First-principles data

BaMg2, (10-10)-oriented film, about 11 Å thick, with indium in place of the outermost magnesium | PBEsol | mean distance to the nearest neighbour 3.305 Å | height between the outermost atoms 9.536 Å | distance from a replaced site to the nearest atom of the rest of the film 3.045 Å
(010)-oriented TiTaGe2 surface (No. 38), 6.1 Å thick | PBE | mean distance to the nearest neighbour 2.627 Å | distance between the film's outermost nuclei 4.402 Å | shortest distance between two atoms 2.602 Å
CaSn (Cmcm), (010) surface, 5.7 Å film | PBEsol | mean distance to the nearest neighbour 3.101 Å | distance between the film's outermost nuclei 2.828 Å | shortest distance between two atoms 2.967 Å
(010)-oriented monoclinic Cu2GeS3 surface, 16.7 Å thick | PBEsol | mean distance to the nearest neighbour 2.240 Å | distance between the film's outermost nuclei 15.40 Å | shortest distance between two atoms 2.196 Å
(11-20)-oriented Pb3C2Ge surface (No. 156), 3.9 Å thick | PBEsol | mean distance to the nearest neighbour 2.144 Å | distance between the film's outermost nuclei 3.683 Å | shortest distance between two atoms 1.902 Å
CrNb2CN2 (Immm), (001) surface, 4.6 Å film | PBEsol | mean distance to the nearest neighbour 2.098 Å | distance between the film's outermost nuclei 2.953 Å | shortest distance between two atoms 2.068 Å
(11-20)-oriented Ga4P2AsSb surface (No. 160), 8.1 Å thick | r2SCAN | mean distance to the nearest neighbour 2.388 Å | distance between the film's outermost nuclei 7.254 Å | shortest distance between two atoms 2.322 Å
(110)-oriented B2 NiAl surface, 12.2 Å thick | PBEsol | mean distance to the nearest neighbour 2.447 Å | distance between the film's outermost nuclei 10.30 Å | shortest distance between two atoms 2.387 Å
(001)-oriented TaNb2Al9 surface (No. 71), 11.5 Å thick | r2SCAN | mean distance to the nearest neighbour 2.692 Å | distance between the film's outermost nuclei 9.580 Å | shortest distance between two atoms 2.658 Å
Pd2Au3Ag (C2/m), (100) surface, 11.6 Å film | r2SCAN | mean distance to the nearest neighbour 2.831 Å | distance between the film's outermost nuclei 9.455 Å | shortest distance between two atoms 2.801 Å
InSb3Te6 (No. 6), two-dimensional (2D) nanosheet, 2 ML | PBE+D3(BJ) | mean distance to the nearest neighbour 2.991 Å | height between the outermost atoms 17.28 Å | mean spacing of the layers 9.944 Å
RuZr, (110)-oriented film, about 11 Å thick, with cobalt in place of the outermost ruthenium | PBEsol | mean distance to the nearest neighbour 2.677 Å | height between the outermost atoms 9.114 Å | distance from a replaced site to the nearest atom of the rest of the film 2.529 Å